Relaxed structures from a DFT study of a free-standing (-111) film of 6 cation layers cut from monoclinic (P21/c) ZrO2; bare, doped with 1 Ca for Zr and 1 O vacancy per 44 Å² cell

They can include metastable forms, forms that only their symmetry keeps from distorting, and reference structures, such as a clean host or a free molecule. Many lattices were held, and may come from another functional. Learned potentials proposed many of the starting structures, and made any amorphous part.

A film (1 Ca, 47 O and 23 Zr atoms), relaxed in r2SCAN+rVV10:
71
Lattice="6.7597 0 0 3.2553 6.5656 0 0 0 31.9" pbc="T T F"
O 8.53 4.492 6.999
O 5.544 3.626 7.436
O 0.271 0.269 7.532
O 3.374 2.455 7.902
Zr 3.539 4.582 7.881
O 4.007 0.074 8.16
Zr 5.386 1.67 8.152
Zr 2.055 0.961 8.432
Zr 7.158 4.573 8.427
O 7.351 2.41 8.947
O 5.152 5.535 9.143
O 2.352 4.683 9.494
O 5.131 1.969 10.124
O 2.342 1.236 10.511
O 6.902 4.364 10.731
Zr 7.111 2.168 11.059
O 0.153 0.114 11.192
Zr 5.379 5.739 11.29
Zr 8.857 5.114 11.487
O 4.065 4.197 11.625
Zr 3.844 2.167 11.758
O 7.346 6.531 12.067
O 1.872 3.073 12.267
O 5.794 2.293 12.633
O 5.158 6.189 13.32
O 9.097 5.374 13.698
O 3.616 1.945 13.902
Zr 7.108 6.295 14.221
O 6.905 4.254 14.35
Zr 2.106 3.361 14.491
Zr 5.599 2.688 14.647
O 7.557 1.794 14.769
Zr 3.853 6.32 14.9
O 4.096 4.106 15.234
O 5.367 0.674 15.43
O 5.81 6.435 15.815
O 1.897 3.769 16.485
O 5.851 2.958 16.864
O 3.618 6.102 17.06
Zr 3.869 3.887 17.38
O 3.661 1.847 17.547
Zr 5.62 0.944 17.651
Zr 2.346 0.272 17.821
O 7.564 5.948 17.942
Zr 7.346 3.911 18.082
O 0.842 1.692 18.416
O 5.369 4.829 18.593
O 2.553 4.035 18.952
O 5.437 1.316 19.677
O 2.581 0.55 20.05
O 7.124 3.678 20.236
Zr 7.358 1.466 20.567
O 3.676 6.006 20.787
Zr 2.362 4.418 20.947
Zr 5.62 5.099 20.889
O 4.297 3.515 21.05
Zr 4.094 1.492 21.229
O 7.659 5.863 21.493
O 2.093 2.395 21.783
O 6.082 1.721 22.229
O 5.558 5.363 22.89
O 2.489 4.592 23.111
O 3.805 1.176 23.285
Zr 7.505 5.581 23.606
Zr 2.352 2.601 23.919
Zr 5.777 1.986 24.218
O 7.164 3.692 24.397
Ca 4 5.54 24.507
O 1.066 1.24 24.591
O 5.444 0.064 24.901
O 4.117 3.156 24.876

A film (1 Ca, 47 O and 23 Zr atoms), relaxed in r2SCAN+rVV10:
71
Lattice="6.7597 0 0 3.2553 6.5656 0 0 0 32" pbc="T T F"
O 8.554 4.428 7.007
O 5.568 3.557 7.442
O 0.295 0.197 7.539
O 3.397 2.379 7.887
Zr 3.565 4.51 7.889
O 4.035 0.004 8.181
Zr 5.41 1.599 8.155
Zr 2.08 0.891 8.437
Zr 7.182 4.501 8.434
O 7.375 2.339 8.95
O 5.175 5.464 9.151
O 2.38 4.598 9.503
O 5.153 1.911 10.126
O 2.366 1.17 10.515
O 6.926 4.297 10.737
Zr 7.135 2.103 11.063
O 0.176 0.047 11.188
Zr 5.402 5.672 11.3
Zr 8.88 5.05 11.492
O 4.09 4.132 11.643
Zr 3.867 2.099 11.76
O 7.368 6.465 12.072
O 1.895 3.007 12.271
O 5.819 2.216 12.637
O 5.179 6.139 13.328
O 9.119 5.315 13.703
O 3.639 1.88 13.906
Zr 7.128 6.231 14.233
O 6.925 4.19 14.338
Zr 2.131 3.3 14.487
Zr 5.621 2.624 14.648
O 7.583 1.735 14.787
Zr 3.875 6.26 14.909
O 4.118 4.046 15.228
O 5.391 0.612 15.437
O 5.833 6.355 15.834
O 1.919 3.736 16.476
O 5.866 2.913 16.864
O 3.639 6.037 17.073
Zr 3.896 3.833 17.371
O 3.677 1.787 17.511
Zr 5.637 0.886 17.663
Zr 2.364 0.234 17.841
O 7.587 5.891 17.983
Zr 7.366 3.844 18.066
O 0.855 1.642 18.4
O 5.389 4.775 18.619
O 2.58 3.934 18.939
O 5.427 1.297 19.668
O 2.61 0.523 20.091
O 7.143 3.634 20.224
Zr 7.352 1.428 20.604
O 3.693 5.933 20.683
Zr 5.629 5.062 20.838
Zr 2.371 4.365 20.901
O 4.323 3.485 21.088
Zr 4.174 1.462 21.308
O 7.602 5.778 21.533
O 2.108 2.397 21.846
O 6.112 1.533 22.174
O 2.611 4.705 23.009
O 5.468 5.326 22.979
O 3.824 1.155 23.407
Zr 7.527 5.583 23.623
Zr 2.329 2.551 23.971
Zr 3.902 5.515 24.34
Ca 5.787 2.035 24.416
O 7.379 3.694 24.384
O 1.322 0.94 24.665
O 8.872 6.316 24.944
O 3.873 3.565 24.993

A film (1 Ca, 47 O and 23 Zr atoms), relaxed in r2SCAN+rVV10:
71
Lattice="6.7597 0 0 3.2553 6.5656 0 0 0 32.1" pbc="T T F"
O 8.552 4.471 6.999
O 5.557 3.627 7.438
O 0.285 0.288 7.534
Zr 3.552 4.602 7.893
O 3.392 2.496 8.012
O 3.994 0.09 8.065
Zr 5.398 1.678 8.162
Zr 2.068 0.968 8.437
Zr 7.17 4.595 8.417
O 7.367 2.423 8.966
O 5.169 5.548 9.146
O 9.095 4.803 9.48
O 5.161 1.884 10.141
O 2.357 1.214 10.526
O 6.918 4.365 10.73
Zr 7.124 2.161 11.071
O 0.185 0.121 11.309
Zr 5.396 5.726 11.306
O 4.055 4.174 11.521
Zr 8.871 5.102 11.495
Zr 3.86 2.16 11.765
O 7.365 6.514 12.109
O 1.887 3.069 12.273
O 5.792 2.397 12.622
O 5.201 6.001 13.357
O 9.111 5.305 13.725
O 3.64 1.906 13.891
Zr 7.126 6.243 14.249
Zr 2.131 3.301 14.514
O 7.545 1.726 14.618
O 6.951 4.228 14.567
Zr 5.62 2.634 14.659
Zr 3.874 6.272 14.913
O 4.118 4.037 15.282
O 5.393 0.632 15.445
O 2.542 0.037 15.798
O 1.992 3.433 16.548
O 5.814 2.813 16.894
O 3.648 5.957 17.04
Zr 3.897 3.756 17.431
Zr 5.669 0.792 17.695
O 7.539 5.792 17.668
Zr 2.347 0.162 17.828
O 3.742 1.755 18.047
Zr 7.381 3.781 18.072
O 0.84 1.585 18.346
O 5.411 4.72 18.591
O 2.553 4.203 18.965
O 5.53 0.596 19.767
O 2.553 0.175 20.056
O 7.206 3.616 20.21
O 4.383 3.303 20.619
Ca 7.407 1.316 20.679
Zr 4.035 1.306 20.845
Zr 5.695 4.809 20.88
Zr 2.387 4.292 20.975
O 3.847 5.748 21.55
O 2.297 2.388 21.658
O 7.517 5.641 21.827
O 4.388 1.603 22.807
O 5.573 4.276 23.08
O 7.315 1.325 23.155
O 2.552 4.33 23.263
Zr 3.933 5.906 23.611
Zr 2.46 2.264 23.786
Zr 7.408 5.287 23.884
Zr 5.672 2.288 24.193
O 2.535 0.061 24.308
O 8.944 6.555 24.618
O 7.427 3.395 24.746
O 3.96 2.673 25.101

A film (1 Ca, 47 O and 23 Zr atoms), relaxed in r2SCAN+rVV10:
71
Lattice="6.7597 0 0 3.2553 6.5656 0 0 0 32.3" pbc="T T F"
O 8.555 4.355 7.016
O 5.57 3.485 7.45
O 0.296 0.126 7.553
O 3.4 2.309 7.904
Zr 3.565 4.439 7.898
Zr 5.413 1.528 8.169
O 7.293 6.498 8.192
Zr 2.082 0.82 8.448
Zr 7.183 4.43 8.444
O 7.378 2.269 8.96
O 5.179 5.393 9.16
O 2.382 4.526 9.513
O 5.159 1.84 10.139
O 2.37 1.101 10.526
O 6.931 4.224 10.748
Zr 7.141 2.032 11.075
O 3.437 6.54 11.195
Zr 5.409 5.601 11.306
Zr 8.887 4.979 11.502
O 4.098 4.061 11.654
Zr 3.874 2.028 11.773
O 7.375 6.395 12.076
O 1.903 2.936 12.286
O 5.828 2.141 12.651
O 5.187 6.076 13.331
O 9.126 5.248 13.709
O 3.646 1.807 13.916
Zr 7.14 6.163 14.237
O 6.937 4.119 14.342
Zr 2.139 3.23 14.499
Zr 5.626 2.561 14.662
O 0.838 1.669 14.819
Zr 3.882 6.186 14.912
O 4.122 3.978 15.227
O 5.404 0.546 15.446
O 5.844 6.262 15.831
O 1.938 3.702 16.497
O 5.865 2.873 16.869
O 3.644 5.959 17.074
Zr 3.901 3.768 17.393
O 3.682 1.716 17.456
Zr 5.658 0.829 17.665
Zr 2.358 0.19 17.813
O 7.615 5.823 18.022
Zr 7.394 3.755 18.067
O 0.868 1.596 18.323
O 5.38 4.704 18.635
O 2.658 3.834 19.037
O 5.359 1.317 19.661
O 2.672 0.416 20.026
O 7.167 3.729 20.217
Ca 7.415 1.451 20.702
Zr 5.747 5.116 20.76
O 3.782 5.678 20.824
Zr 2.252 4.477 20.948
Zr 4.168 1.286 21.226
O 7.623 5.858 21.637
O 2.595 2.582 21.686
O 5.724 2.31 22.133
O 5.518 5.125 22.823
O 2.461 4.615 23.17
O 3.84 1.076 23.432
O 0.989 1.058 23.576
Zr 2.422 2.632 23.805
Zr 7.306 5.564 24.001
Zr 5.792 2.01 24.089
Zr 4.136 5.62 24.249
O 7.325 3.444 24.516
O 4.17 3.338 24.707
O 5.753 0.033 24.861
O 5.807 5.84 25.284

A film (1 Ca, 47 O and 23 Zr atoms), relaxed in r2SCAN+rVV10:
71
Lattice="6.7597 0 0 3.2553 6.5656 0 0 0 31.9" pbc="T T F"
O 8.578 4.396 6.976
O 5.589 3.542 7.417
O 0.317 0.199 7.513
O 3.422 2.397 7.95
Zr 3.583 4.511 7.862
O 4.037 0 8.087
Zr 5.431 1.591 8.139
Zr 2.1 0.882 8.421
Zr 7.201 4.502 8.402
O 7.398 2.335 8.943
O 5.199 5.459 9.125
O 2.379 4.677 9.461
O 5.19 1.83 10.118
O 2.391 1.138 10.505
O 6.952 4.282 10.711
Zr 7.155 2.081 11.053
O 0.213 0.037 11.254
Zr 5.43 5.648 11.283
O 4.095 4.098 11.531
Zr 8.907 5.022 11.466
Zr 3.899 2.079 11.747
O 7.402 6.436 12.074
O 1.922 2.987 12.252
O 5.831 2.29 12.616
O 5.232 5.967 13.327
O 9.146 5.244 13.698
O 3.677 1.828 13.88
Zr 7.164 6.173 14.218
Zr 2.165 3.23 14.471
O 6.98 4.152 14.504
O 0.824 1.651 14.619
Zr 5.657 2.558 14.663
Zr 3.906 6.201 14.894
O 4.148 3.976 15.25
O 5.42 0.553 15.45
O 5.847 6.473 15.784
O 2 3.353 16.497
O 5.903 2.761 16.906
O 3.686 5.944 17.031
Zr 3.905 3.705 17.401
Zr 5.686 0.741 17.719
Zr 2.406 0.136 17.8
O 3.794 1.68 17.834
O 7.577 5.743 17.772
Zr 7.478 3.716 18.084
O 0.852 1.49 18.48
O 5.418 4.709 18.619
O 2.606 4.012 18.875
O 5.608 0.595 19.878
O 2.569 0.348 20.017
O 7.126 3.403 20.193
Zr 0.715 1.333 20.667
Zr 5.676 4.835 20.709
O 4.428 3.295 21.024
Ca 2.371 4.493 21.024
Zr 4.121 1.294 21.28
O 2.183 2.223 21.838
O 7.214 5.614 21.843
O 4.3 5.948 21.921
O 6.075 1.544 22.229
O 2.467 4.567 23.284
O 3.881 1.112 23.378
Zr 2.393 2.586 23.855
Zr 7.447 5.564 23.921
Zr 4.012 5.727 24.045
Zr 5.785 1.987 24.182
O 7.176 3.497 24.166
O 1.047 1.155 24.42
O 4.198 3.286 24.677
O 5.761 5.59 24.883
O 8.95 6.546 24.924

A film (1 Ca, 47 O and 23 Zr atoms), relaxed in r2SCAN+rVV10:
71
Lattice="6.7597 0 0 3.2553 6.5656 0 0 0 32.4" pbc="T T F"
O 8.589 4.389 7.016
O 5.602 3.519 7.451
O 0.328 0.158 7.555
O 3.431 2.342 7.907
Zr 3.599 4.473 7.9
Zr 5.444 1.563 8.169
O 7.325 6.531 8.194
Zr 2.113 0.853 8.449
Zr 7.217 4.463 8.443
O 7.408 2.301 8.961
O 5.211 5.425 9.161
O 2.413 4.556 9.514
O 5.187 1.875 10.139
O 2.398 1.134 10.527
O 6.96 4.255 10.749
Zr 7.168 2.063 11.076
O 0.208 0.005 11.191
Zr 5.436 5.634 11.305
Zr 8.913 5.009 11.503
O 4.126 4.092 11.658
Zr 3.901 2.061 11.773
O 7.4 6.426 12.074
O 1.929 2.968 12.29
O 5.854 2.166 12.652
O 5.209 6.112 13.329
O 9.148 5.279 13.711
O 3.669 1.842 13.917
Zr 7.157 6.194 14.234
O 6.958 4.148 14.334
Zr 2.159 3.262 14.503
Zr 5.646 2.596 14.662
O 0.859 1.7 14.821
Zr 3.908 6.219 14.911
O 4.137 4.011 15.233
O 5.415 0.572 15.445
O 5.872 6.29 15.83
O 1.941 3.742 16.512
O 5.901 2.865 16.851
O 3.654 6.027 17.068
Zr 3.915 3.796 17.402
O 3.68 1.746 17.453
Zr 5.644 0.862 17.634
Zr 2.371 0.194 17.834
Zr 7.387 3.831 18.07
O 7.637 5.885 18.089
O 0.821 1.61 18.412
O 5.441 4.74 18.475
O 2.748 3.933 19.084
O 5.37 1.454 19.663
O 2.506 0.561 20.004
O 7.231 3.591 20.168
Zr 7.365 1.477 20.538
Ca 5.525 4.936 20.776
O 3.475 6.054 20.826
Zr 8.931 4.536 20.999
Zr 4.058 1.196 21.22
O 7.504 5.821 21.619
O 2.406 2.507 21.679
O 5.872 2.064 22.068
O 5.404 5.113 22.97
O 2.461 4.591 23.143
O 3.827 1.108 23.365
O 0.99 1.043 23.804
Zr 2.382 2.621 23.835
Zr 7.2 5.525 24.004
Zr 5.781 1.928 24.091
Zr 4.117 5.562 24.383
O 7.267 3.448 24.478
O 4.112 3.28 24.771
O 5.665 0.009 24.865
O 5.82 5.829 25.384

A film (1 Ca, 47 O and 23 Zr atoms), relaxed in r2SCAN+rVV10:
71
Lattice="6.7597 0 0 3.2553 6.5656 0 0 0 32" pbc="T T F"
O 8.569 4.408 7.019
O 5.575 3.556 7.46
O 0.302 0.212 7.558
Zr 3.573 4.526 7.911
O 3.407 2.413 8.001
O 4.02 0.014 8.12
Zr 5.415 1.605 8.182
Zr 7.191 4.516 8.439
Zr 2.086 0.896 8.462
O 7.382 2.348 8.984
O 5.184 5.472 9.168
O 2.362 4.695 9.505
O 5.172 1.84 10.16
O 2.373 1.149 10.546
O 6.935 4.295 10.753
Zr 7.138 2.095 11.094
O 0.195 0.05 11.298
Zr 5.412 5.659 11.325
Zr 8.888 5.036 11.512
O 4.076 4.111 11.573
Zr 3.879 2.091 11.788
O 7.382 6.449 12.118
O 1.903 2.999 12.293
O 5.811 2.304 12.655
O 5.212 5.978 13.37
O 9.126 5.256 13.743
O 3.656 1.842 13.921
Zr 7.143 6.186 14.261
Zr 2.144 3.242 14.522
O 6.958 4.165 14.539
O 7.561 1.664 14.665
Zr 5.634 2.578 14.698
Zr 3.892 6.211 14.935
O 4.126 3.987 15.3
O 5.401 0.567 15.486
O 5.826 6.488 15.827
O 1.971 3.382 16.541
O 5.869 2.775 16.941
O 3.672 5.949 17.08
Zr 3.874 3.718 17.467
Zr 5.667 0.764 17.717
O 7.553 5.759 17.778
Zr 2.386 0.113 17.854
O 3.76 1.692 17.922
Zr 7.436 3.744 18.129
O 0.853 1.518 18.497
O 5.402 4.696 18.706
O 2.553 4.043 18.917
O 5.594 0.654 19.836
O 2.527 0.294 20.081
O 7.118 3.426 20.262
Zr 0.693 1.322 20.657
O 4.335 3.306 20.946
Zr 5.681 4.809 20.891
Ca 2.325 4.391 21.078
Zr 4.133 1.338 21.167
O 7.382 5.818 21.773
O 4.058 5.88 21.88
O 2.136 2.092 21.952
O 6.123 1.689 22.154
O 5.877 4.293 23.191
O 4.027 1.247 23.318
O 8.877 4.329 23.435
Zr 7.363 5.784 23.772
Zr 3.988 5.358 23.902
Zr 2.378 2.347 23.998
Zr 5.735 2.3 24.015
O 2.251 0.003 24.55
O 5.938 0.061 24.52
O 4.049 3.361 24.804
O 7.433 2.501 24.981

A film (1 Ca, 47 O and 23 Zr atoms), relaxed in r2SCAN+rVV10:
71
Lattice="6.7597 0 0 3.2553 6.5656 0 0 0 32.3" pbc="T T F"
O 8.64 4.419 6.997
O 5.652 3.548 7.432
O 0.38 0.182 7.539
O 3.483 2.362 7.872
Zr 3.651 4.497 7.88
Zr 5.497 1.588 8.15
O 7.381 6.556 8.195
Zr 2.165 0.882 8.435
Zr 7.268 4.487 8.425
O 7.456 2.328 8.938
O 5.261 5.452 9.148
O 2.471 4.564 9.495
O 5.235 1.916 10.118
O 2.445 1.169 10.509
O 7.009 4.287 10.726
Zr 7.211 2.094 11.059
O 0.257 0.033 11.157
Zr 5.485 5.666 11.285
Zr 8.96 5.043 11.475
O 4.181 4.129 11.653
Zr 3.955 2.094 11.756
O 7.445 6.461 12.044
O 1.973 2.998 12.268
O 5.909 2.18 12.638
O 5.254 6.186 13.326
O 9.205 5.3 13.66
O 3.705 1.899 13.893
Zr 7.221 6.228 14.206
O 6.983 4.179 14.256
Zr 2.185 3.302 14.458
Zr 5.675 2.635 14.664
O 0.929 1.756 14.905
Zr 3.935 6.266 14.87
O 4.125 4.053 15.234
O 5.492 0.611 15.282
O 6.065 6.353 15.903
O 8.655 3.92 16.466
O 5.824 2.994 16.822
O 3.779 6.048 16.981
Zr 3.898 3.92 17.364
Ca 5.58 0.827 17.585
O 3.521 1.915 17.616
Zr 2.241 0.37 17.794
Zr 7.362 3.685 18.044
O 7.589 1.71 18.446
O 5.695 4.948 18.501
O 2.435 4.448 18.862
O 5.445 1.089 19.783
O 2.567 0.499 20.013
O 7.152 3.589 20.212
Zr 7.308 1.395 20.597
O 4.261 3.452 20.762
Zr 5.644 5.031 20.816
O 3.719 5.954 20.91
Zr 2.334 4.407 20.972
Zr 4.115 1.409 21.227
O 7.563 5.761 21.585
O 2.14 2.372 21.778
O 6.035 1.809 22.195
O 5.432 5.156 22.841
O 2.552 4.56 23.15
O 3.868 1.112 23.355
Zr 2.399 2.578 23.867
Zr 7.323 5.503 23.904
O 1.068 1.014 24.158
Zr 5.828 1.872 24.179
O 7.275 3.444 24.37
Zr 4.175 5.499 24.399
O 4.177 3.257 24.787
O 8.94 6.482 24.885
O 5.922 5.678 25.303

A film (1 Ca, 47 O and 23 Zr atoms), relaxed in r2SCAN+rVV10:
71
Lattice="6.7597 0 0 3.2553 6.5656 0 0 0 32.2" pbc="T T F"
O 8.577 4.403 6.976
O 5.591 3.533 7.412
O 0.318 0.172 7.514
O 3.421 2.354 7.862
Zr 3.588 4.487 7.857
Zr 5.434 1.576 8.133
O 7.316 6.545 8.162
Zr 2.102 0.869 8.41
Zr 7.206 4.476 8.404
O 7.397 2.314 8.922
O 5.2 5.44 9.121
O 2.406 4.568 9.472
O 5.177 1.893 10.101
O 2.387 1.15 10.487
O 6.95 4.265 10.706
Zr 7.157 2.076 11.043
O 0.202 0.018 11.153
Zr 5.429 5.648 11.26
Zr 8.905 5.02 11.457
O 4.12 4.109 11.621
Zr 3.889 2.076 11.735
O 7.395 6.44 12.019
O 1.923 2.985 12.248
O 5.841 2.174 12.618
O 5.217 6.14 13.29
O 9.132 5.313 13.663
O 3.657 1.839 13.877
Zr 7.169 6.21 14.179
O 6.951 4.16 14.266
Zr 2.16 3.275 14.474
Zr 5.625 2.632 14.621
O 0.861 1.697 14.789
Zr 3.906 6.201 14.846
O 4.136 4.04 15.128
O 5.388 0.581 15.432
O 5.93 6.273 15.83
O 1.856 3.729 16.46
O 5.944 2.84 16.833
O 3.68 6.194 16.999
Ca 3.91 3.9 17.484
Zr 5.744 0.986 17.569
O 3.787 1.539 17.612
Zr 2.276 0.311 17.731
Zr 7.427 3.772 18.04
O 0.906 1.733 18.452
O 5.829 5.018 18.493
O 8.969 4.812 18.878
O 5.514 1.112 19.646
O 2.571 0.523 20.028
O 7.154 3.564 20.242
O 4.232 3.481 20.523
Zr 7.39 1.425 20.596
Zr 5.665 5.047 20.752
Zr 2.335 4.472 20.901
O 3.746 5.994 20.955
Zr 4.129 1.447 21.147
O 7.578 5.82 21.531
O 2.207 2.423 21.726
O 6.012 1.86 22.107
O 5.474 5.066 22.789
O 2.544 4.579 23.114
O 3.881 1.133 23.279
Zr 2.416 2.6 23.817
Zr 7.341 5.516 23.841
O 1.072 1.011 23.971
Zr 5.834 1.895 24.103
Zr 4.19 5.521 24.309
O 7.299 3.446 24.36
O 4.19 3.267 24.731
O 8.958 6.52 24.824
O 5.926 5.733 25.224

A film (1 Ca, 47 O and 23 Zr atoms), relaxed in r2SCAN+rVV10:
71
Lattice="6.7597 0 0 3.2553 6.5656 0 0 0 32.4" pbc="T T F"
O 8.587 4.435 7.024
O 5.609 3.553 7.462
O 0.328 0.191 7.554
O 3.441 2.355 7.847
Zr 3.599 4.497 7.903
Zr 5.456 1.594 8.176
O 7.348 6.564 8.259
Zr 2.121 0.892 8.437
Zr 7.223 4.491 8.457
O 7.414 2.334 8.953
O 5.206 5.458 9.16
O 2.446 4.533 9.529
O 5.187 1.97 10.151
O 2.415 1.165 10.502
O 6.957 4.317 10.739
O 0.19 0.04 11.124
Zr 7.187 2.102 11.075
Zr 5.422 5.687 11.279
Zr 8.901 5.052 11.518
Zr 3.903 2.122 11.758
O 4.162 4.163 11.778
O 7.346 6.473 12.081
O 1.959 3.009 12.16
O 5.983 2.221 12.734
O 5.121 6.341 13.328
O 9.051 5.404 13.678
O 3.742 1.885 13.86
Zr 7.125 6.32 14.208
Ca 2.051 3.247 14.457
O 6.749 4.31 14.454
Zr 5.465 2.781 14.667
Zr 3.835 6.089 14.898
O 4.063 4.12 15.311
O 5.68 0.793 15.357
O 2.437 0.231 15.738
O 1.9 3.541 16.635
O 5.82 2.906 16.883
O 3.623 6.019 17.082
Zr 3.779 3.815 17.483
Zr 5.627 0.898 17.684
O 3.696 1.79 17.729
O 7.524 5.881 17.679
Zr 2.336 0.218 17.815
Zr 7.357 3.851 18.105
O 0.823 1.614 18.456
O 5.38 4.799 18.636
O 2.51 4.122 19.045
O 5.436 1.107 19.719
O 2.583 0.46 20.073
O 7.113 3.564 20.273
Zr 7.369 1.361 20.591
Zr 5.608 4.985 20.865
O 3.67 5.915 20.863
O 4.283 3.396 21.052
Zr 2.32 4.361 21.087
Zr 4.105 1.356 21.289
O 7.558 5.725 21.636
O 2.113 2.299 21.845
O 6.065 1.625 22.218
O 5.385 5.282 22.89
O 2.55 4.534 23.232
O 3.86 1.094 23.399
Zr 2.398 2.543 23.933
Zr 7.305 5.49 23.956
Zr 5.828 1.838 24.2
O 7.229 3.426 24.293
O 1.076 1.022 24.369
Zr 4.169 5.481 24.477
O 4.183 3.226 24.832
O 8.923 6.457 24.928
O 5.929 5.608 25.376
